Simulation summary

r2SCAN meta-GGA predicts that NiRhPdSn in I-4m2, tetragonal has a mean Bader effective charge QB of Ni of 0.18 e, a mean Bader effective charge QB of Rh of -0.51 e, a mean Bader effective charge QB of Pd of -0.44 e and a mean Bader effective charge QB of Sn of 0.78 e.

r2SCAN meta-GGA predicts that V6PtAl5 in Immm has a mean Bader effective charge QB of V of 0.37 e, a mean Bader effective charge QB of Pt of -3.00 e and a mean Bader effective charge QB of Al of 0.16 e.

r2SCAN meta-GGA predicts that Sc6PoO12 in R-3, rhombohedral has a mean Bader effective charge QB of Sc of 2.12 e, a mean Bader effective charge QB of Po of 3.06 e and a mean Bader effective charge QB of O of -1.31 e.

r2SCAN meta-GGA predicts that Lu2Cu2O5 in Pna21, orthorhombic has a mean Bader effective charge QB of Lu of 2.21 e, a mean Bader effective charge QB of Cu of 1.11 e and a mean Bader effective charge QB of O of -1.33 e.

r2SCAN meta-GGA gives ordered Cd0.125Zn0.875Se in F-43m, cubic a mean Bader effective charge QB of Cd of 0.79 e, a mean Bader effective charge QB of Zn of 0.84 e and a mean Bader effective charge QB of Se of -0.83 e.

r2SCAN meta-GGA gives Mg14GaSb in P-6m2 a mean Bader effective charge QB of Mg of 0.96 e, a mean Bader effective charge QB of Ga of -2.81 e and a mean Bader effective charge QB of Sb of -2.76 e.

r2SCAN meta-GGA gives SrMgAuSn2 in I-4m2, tetragonal a mean Bader effective charge QB of Sr of 1.41 e, a mean Bader effective charge QB of Mg of 1.53 e, a mean Bader effective charge QB of Au of -1.10 e and a mean Bader effective charge QB of Sn of -0.92 e.

r2SCAN meta-GGA gives AgSeF6 in Fm-3m, cubic a mean Bader effective charge QB of Ag of 1.09 e, a mean Bader effective charge QB of Se of 2.63 e and a mean Bader effective charge QB of F of -0.62 e.

r2SCAN meta-GGA predicts that Sc3Sb2P in Fddd has a mean Bader effective charge QB of Sc of 1.62 e, a mean Bader effective charge QB of Sb of -1.52 e and a mean Bader effective charge QB of P of -1.83 e.

r2SCAN+rVV10 gives CsH6I3 in P-1, triclinic a mean Bader effective charge QB of Cs of 0.85 e, a mean Bader effective charge QB of H of 0.02 e and a mean Bader effective charge QB of I of -0.32 e.

r2SCAN+rVV10 predicts that LiAg2IBr2 in Cmc21, orthorhombic has a mean Bader effective charge QB of Li of 0.89 e, a mean Bader effective charge QB of Ag of 0.45 e, a mean Bader effective charge QB of I of -0.57 e and a mean Bader effective charge QB of Br of -0.61 e.

r2SCAN meta-GGA gives ScPt3Si2 in C2/m a mean Bader effective charge QB of Sc of 1.72 e, a mean Bader effective charge QB of Pt of -1.34 e and a mean Bader effective charge QB of Si of 1.14 e.

r2SCAN+rVV10 gives Ba(OH)At in Pnma, orthorhombic a mean Bader effective charge QB of Ba of 1.55 e, a mean Bader effective charge QB of O of -1.34 e, a mean Bader effective charge QB of H of 0.53 e and a mean Bader effective charge QB of At of -0.75 e.

r2SCAN meta-GGA predicts that Ti2Cu in Cmcm, orthorhombic has a mean Bader effective charge QB of Ti of 0.56 e and a mean Bader effective charge QB of Cu of -1.12 e.

r2SCAN meta-GGA predicts that AgSnTeS4 in Imma, orthorhombic has a mean Bader effective charge QB of Ag of 0.49 e, a mean Bader effective charge QB of Sn of 1.45 e, a mean Bader effective charge QB of Te of 1.16 e and a mean Bader effective charge QB of S of -0.78 e.

r2SCAN+rVV10 gives C14H20MnN2O10 in P-1, triclinic a mean Bader effective charge QB of N of -1.36 e, a mean Bader effective charge QB of H of 0.32 e, a mean Bader effective charge QB of Mn of 1.60 e, a mean Bader effective charge QB of C of 0.54 e and a mean Bader effective charge QB of O of -1.29 e.